freestanding Hf₀.₅Zr₀.₅O₂ membrane with (001) faces and 6 cation layers, derived from the polar oIII polymorph (Pca2_1), polar axis c, Hf and Zr in alternate planes, with 1 H2O taken up on each face and 1 × (H⁺ taken off on the positive face and H⁺ added on the negative face) per 26 Å² cell | PBEsol on r²SCAN+rVV10 geometries (remark: not checked against measurements) | γ_surf (mean of both faces, relative to the crystal and free H2O at 0 K) 0.66 J m⁻² | E − E_ref (ref.: bulk monoclinic P21/c with isolated H₂O at 0 K) 236.2 meV per cation | parent bulk phase energy with the monoclinic (P21/c) bulk set to zero 55.8 meV per cation
otherwise H-covered 4H-SiC(000-1), reaction C2H4(g) → C2H4* (addition to dangling bonds; one C atom bonds to each site) at two neighbouring top atoms (bare C and bare C), 0.98 nm² cell | r²SCAN+rVV10 (remark: this method missed its lab check on barriers; a spin crossing wasn't calculated; a structure isn't fully relaxed; its electronic state is in doubt) | Ea from the adsorbed state -0.01 eV | energetic span δE, max(Ej − Ei) with state j after state i -0.01 eV
the gas-phase ion-pair formation e⁻ + Ta(OMe)2 → Ta(OMe)⁺ + OCH3⁻ + e⁻ | CCSD(T)//ωB97X-D3(BJ) (remark: not checked against measurements; a ground state's spin is unsure) | thermodynamic energy threshold E_thr at 0 K 10.57 eV
orthorhombic TiSi [Pnma, No. 62], V_Si defect | RPBE (remark: the same calculation in r2SCAN missed its lab check on diffusion in compounds) | effective energy of formation of the defect at 300 °C, stoichiometric crystal 2.09 eV
amorphous-phase InGaZnO₄, Ga atom (bonded to 4 O; 3.35 Å from the defect) at an O vacancy (charge +2; the missing O was bonded to 2 In and 1 Zn; nearest metals In at 1.9 Å, In at 2.3 Å, Zn at 2.4 Å, Ga at 3.4 Å and Ga at 3.5 Å) | r²SCAN (remark: such values missed their lab check; a learned potential made the glass; includes a lasting rearrangement of the glass) | ⁷¹Ga quadrupolar coupling constant C_Q -18.0 MHz | asymmetry parameter η of the electric field gradient tensor 0.81
H at an interstitial site in amorphous In-Ga-Zn oxide (In:Ga:Zn = 1:2:1 at. ratio), 171-atom sample no. 2, Fermi level at the conduction band minimum, against ½H2 | HSE (remark: a learned potential made the glass; not checked against measurements; includes a lasting rearrangement of the glass) | formation energy E_f at the most favorable site for OH with two neighboring trapped electrons at charge -1 -0.09 eV
amorphous TiO₂ surface bearing 4.1 OH groups per nm², reaction O-H* + TiCl4 → O-TiCl3* + HCl at a full inhibitor layer of butanethiol (bound by BuSH + OH* → C4H9S* + H2O; 2.7 per nm²), less one molecule per cell,, 1.46 nm² cell, gas at 10 Pa | transition-state theory on rev-vdW-DF2//r²SCAN+rVV10 (remark: not checked against measurements; a higher saddle may lie on the way; an unconfirmed saddle; one patch of a glass that a learned potential made; with estimated vibrations) | Arrhenius Ea of the reaction from the adsorbed state at 250 °C 0.78 eV | decadic logarithm of the rate coefficient in s⁻¹ for reaction out of the adsorbed state at 250 °C 5.5 | lg of the reactive collision probability at the surface at 250 °C -0.1
wurtzite GaN, Crᵢ defect, in the growth that favours it most, with chemical potentials relative to the elements of -0.46 eV for Cr | r²SCAN with HSE06 band edges (remark: a lower state may be missing; not checked against measurements) | formation energy at the VBM for charge state +2 1.87 eV | formation energy at the VBM for charge state +1 4.25 eV | formation energy at the VBM for charge state 0 7.14 eV
AlHBr adsorbed on Al-terminated Al3Ta(110) | rev-vdW-DF2 | nearest-neighbor distance from adsorbate Al to surface Al 2.62 angstrom | shortest Al-Ta distance (adsorbate Al, surface Ta) 2.63 angstrom | shortest H-Al distance (adsorbate H, surface Al) 1.79 angstrom | internal Al-Br bond length of the adsorbate 2.29 angstrom | internal Al-H bond length of the adsorbate 1.76 angstrom
amorphous Ga-Zn oxide (Ga:Zn = 5:1), Ga atom (bonded to 4 O; 3.48 Å from the defect) at interstitial H (charge -1; as H on metal; nearest metals Ga at 1.6 Å, Ga at 2.4 Å, Ga at 2.9 Å, Ga at 3.0 Å and Zn at 3.1 Å) | r²SCAN (remark: not checked against measurements; a learned potential made the glass; usually not the lowest form at this charge; without the cell's charged background, about 0.2 eV higher per unit of positive charge; with the core hole its sign may differ) | initial-state Ga 1s core-level shift (CLS) from the mean Ga binding energy in the defect-free film 0.23 eV | defect-induced initial-state shift in the Ga 1s binding energy of the same atom -0.08 eV
β-Si3N4(0001) with 6.0 NH2 and 6.0 NH per nm², band of the bend of NH bonded to two Si (the 4th highest in wavenumber of 4 such; one mode per cell) at the reacting site after the step N-HfCl3* + NH3 → N-HfCl2(NH2)* + HCl (earlier: HfCl4 binds at N-H and loses Cl as HCl), 1.5 nm² cell | r²SCAN+rVV10 (remark: not checked against measurements; the product may have lower forms; less sure, as it couples to atoms that were held) | infrared intensity per cell for polarization perpendicular to the surface 5.1 km/mol
CuAl [C2/m], jump of one host Cu atom into a neighboring Cu vacancy, 2.62 Å jump with fractional vector 0.13, -0.5, -0.01, from the 4i Cu site whose nearest neighbor is Al at 2.38 Å to the 4i Cu site whose nearest neighbor is Al at 2.49 Å, cell with β = 125° | r²SCAN (remark: not checked against measurements) | migration energy Em 1.45 eV | saddle-point energy relative to the final state of the forward jump 1.25 eV
cubic Ir [Fm-3m, No. 225], substitutional Ga on the Ir site at the (111) intrinsic stacking fault | r²SCAN (remark: this method missed its lab check) | change in fault energy per 1% of sites, estimated for a dilute random solid solution -19.1 mJ/m²
AlMe2Cl adsorbed on fluorinated monoclinic HfO2(001), with 7.6 bridging F per nm², coverage 0.95 per nm², intact | HSE06-D3//r²SCAN+rVV10 (remark: not checked against measurements; one of several forms of this termination; the surface is metastable, as it has a lower form) | adsorption energy relative to half a free dimethylaluminium chloride molecule, [AlMe2Cl]2 -1.53 eV
intermediate in the aqueous cleavage of the Ge-N bond of Ge(OH)3-NH2 (a cluster model of the oxidised surface of a nitride of Ge) by water, 3 further explicit waters, in pure water, associative path; at this point: adduct | ωB97M-V/SMD//B3LYP-D4 | Ge-N WBO (bond to leaving group) 0.45 | intrinsic atomic orbital (IAO) charge on the Ge center 1.71 e | leaving N atom charge (IAO) -0.74 e
surface reaction CH₃NC(ads) → CH₃N(ads) + C(ads) on aluminum-terminated γ-TiAl(110) | r²SCAN+rVV10//rev-vdW-DF2 (remark: the same calculation in rev-vdW-DF2 missed its lab check; the slab's lower magnetic state isn't used) | activation energy from the adsorbed reactant 0.82 eV
Zn at the (11-23)[1-100] symmetric tilt grain boundary in hcp Ru, most stable site, one solute atom per 0.83 nm² | r²SCAN | distance between the zinc solute and its closest ruthenium neighbor 2.67 angstrom | net Bader charge of the Zn solute 0.35 e | Voronoi cell volume of the Zn solute 15.6 Å^3
CH₃CH(CH)NC(CH₃)NCH(CH)CH₃ on Co(0001) | r²SCAN+rVV10//rev-vdW-DF2 (remark: the same calculation in rev-vdW-DF2 missed its lab check; its magnetic state may differ from rev-vdW-DF2's) | formation energy (gas-phase references: CH₄, NH₃, H₂) 7.86 eV
H at the Ru(0001)/TiN(111) coincidence interface with N-terminated TiN, one solute atom per 1.01 nm², matched at 16:13 surface cells, rotated by 13.9°, TiN strained by 0.3% and 0.3% | GGA-PBEsol (remark: the same calculation in r2SCAN missed its lab check; an idealized interface, with no sites tried inside the TiN) | Rice-Wang ΔW_sep per solute, solute retained on the cleaved Ru surface (< 0 embrittling) -0.94 eV
Ca-Hf co-doped wurtzite AlN with 8.33% Ca and 8.33% Hf on the cation sites, stress-free, one quasi-random Al40Ca4Hf4N48 cell | LDA (remark: not checked against measurements) | a lattice parameter 3.185 angstrom | c-axis length 5.001 angstrom
amorphous Si₄₄N₆₂H₂₆ (a model of SiN:H at 20 at.% H concentration), reaction Si-N + HF → Si-F + H-N of one molecule with one Si-N bond, at one 1.79 Å bond picked for a low transition state, with the attacked Si bonded to 1 H and 3 N, and the leaving N to 1 H and 2 Si at angles of 109° and 136° to the bond, in the product | r²SCAN+rVV10 (remark: the glass is a bond-switching model; the molecule falls apart with no barrier) | partial charge of the attacked silicon from Bader analysis 3.05 e | Bader charge q(N) of the leaving atom -1.60 e | QTAIM charge of the molecule's F atom -0.88 e | Bader charge on the transferred H atom 0.44 e
ReBr⁺ → Re⁺ + Br in the gas phase | ωB97M-V//ωB97X-D3(BJ) (remark: not checked against measurements) | dissociation energy at 0 K 2.66 eV
N₂H₄ adsorbed on Mo(110)-(2×1)-O with 0.5 ML O in threefold hollows, coverage 0.89 per nm², intact | rev-vdW-DF2 (remark: not checked against measurements) | adsorption energy, negative when adsorption is favourable -1.59 eV
cubic TiN [Fm-3m, No. 225], bound F–vacancy pair, with the vacancy on the Ti site,, F next to 3 Ti and 4 N, including the vacancy's formation, F taken from HF with release of H2, removed Ti referred to the pure element | RPBE on rescaled r²SCAN geometries (remark: not checked against measurements) | solution energy without ZPE correction 6.45 eV | solution energy including r2SCAN zero-point energy 6.42 eV
amorphous SiO₂ surface bearing 4.1 OH groups per nm², reaction O-H* + Ru(cymene)(chd) → O-Ru(cymene)(chd·H)* (Ru(cymene)(chd) = (1,3-cyclohexadiene)(p-cymene)ruthenium) at a full inhibitor layer of acetic acid (bound by AcOH + OH* → C2H3O2* + H2O; 3.4 per nm²), less one molecule per cell,, 1.45 nm² cell | HSE06-D3(BJ)//r²SCAN+rVV10 (remark: not checked against measurements; one patch of a glass that a learned potential made; the slab has a lower form) | reaction energy before product desorption, relative to the separated reactants -0.20 eV
In-Ga-Zn oxide (amorphous, 1:1:4 metal atomic ratio), O atom (bonded to 2 Ga and 2 Zn; 3.19 Å from the defect) at an O vacancy (charge 0; the missing O was bonded to 1 In, 1 Ga and 2 Zn; nearest metals Ga at 1.6 Å, Zn at 1.7 Å, In at 2.4 Å, Zn at 2.6 Å and Zn at 3.3 Å) | HSE06 on r²SCAN geometries (remark: such values missed their lab check; a learned potential made the glass) | NQCC C_Q for ¹⁷O -2.17 MHz
bare RuAl(110), surface Al atom (bonded to 6 Ru and 4 Al, and to Ta of the adsorbate; level with the adsorbate-free surface's top heavy atom) beside intact adsorbed TaF5, coverage 1.00 per nm² | RPBE ΔSCF on r²SCAN+rVV10 geometries (remark: its lab check passed, but had no case like this) | Al 2p3/2 core-level shift with respect to the substrate line 0.19 eV
bixbyite In₂O₃ [Ia-3, No. 206], V_O defect, in its lowest form at each charge | r²SCAN (remark: the supercell may bias an open shell's anisotropy; not checked against measurements) | lowest (most negative or least positive) strain derivative of the formation energy among defect orientations, (001) biaxial tension, charge state +1, Fermi level at the valence band maximum -48 meV/% | largest (most positive) strain derivative of the formation energy among defect orientations, (001) biaxial tension, charge state +1, Fermi level at the valence band maximum -46 meV/% | dE_f/dε for uniaxial stress ∥ [110] (ε > 0 in tension, q = +1, EF = E_VBM, min. over orientations) -36 meV/% | upper limit over orientations of the formation energy vs. tensile strain slope, uniaxial stress along [110], charge +1, Fermi energy at the valence band edge 4 meV/%
Hf,C-codoped wurtzite Al₀.₇₅Sc₀.₂₅N with 8.33% of the cation sites occupied by Hf and 8.33% of the anion sites by C, stress-free, one quasi-random Al32Sc12Hf4C4N44 cell, single domain | GGA-PBEsol (remark: not checked against measurements) | piezoelectric tensor element e33 2.79 C m⁻² | piezoelectric tensor element e31 -0.80 C m⁻² | piezoelectric tensor element e15 -0.23 C m⁻² | e31,f -2.59 C m⁻²
F at an interstitial site in amorphous In-Ga-Zn oxide (In:Ga:Zn = 5:1:3 at. ratio), charge -1, as a fluoride ion, with F bonded to In at 2.23 Å, In at 2.23 Å, Zn at 2.38 Å | r²SCAN (remark: a learned potential made the glass) | highest harmonic frequency from a partial Hessian of the defect atoms only 380 1/cm | net Bader charge of that fluorine atom -0.82 e
gaseous BH(NEtMe), name: (ethylmethylamido)hydridoboron | r²SCAN-D4//ωB97X-D3(BJ) (remark: not checked against measurements) | ionisation energy (vertical) 7.61 eV | adiabatic ionisation potential (AIP) 6.37 eV
2H-MoS₂, Coᵢ defect | r²SCAN+rVV10 with HSE06 band edges (remark: a lower state may be missing; such peaks were too low in GaN) | peak emission energy Eem for hole capture at charge -1 (if radiative) 0.78 eV